Q: What does r2SCAN+rVV10 give for the reaction HfCpCl3 → C5H4Cl3Hf* + H* (by C-H scission, on the surface's metal atoms; HfCpCl3 = trichloro(cyclopentadienyl)hafnium) on bare cubic TaN(100), distorted (1.54 nm² cell) (remark: the ideal slab's distortion is peculiar to this cell)?
A: The dTS(C–H) of the bond cleaved in the reaction is 1.40 Å, the lower limit on the imaginary-mode wavenumber at the TS is 1261 cm-1 and the ZPE(TS) − ZPE(separated reactants) is -0.17 eV.